DFT results

Q: What does GGA-PBEsol give for the (100) facet of B1 N1 U1 (Cmcm) (t_film = 5.3 Å)?
A: The computed energy band gap is 0.0 eV.